compound & symmetry & system & theory & remark & V/N [Å^3/atom] \\
\hline
TaNbInSi & P3̄m1 & - & r²SCAN & - & 19.2 \\
SnHg₅S₃Te₃ & Cm & - & PBEsol & - & 24.4 \\
Heusler UNi₂In & - & - & HSE06 & doubtful: the cells may be in different spin or electronic states, so their differences needn't come from the stated change & 16.4 \\
Cs₃K₂AgSb₂ & R3̄m & -2.4% biaxial strain in the (10-10) plane & MACE-MPA-0 (machine-learned potential) & - & 41.0 \\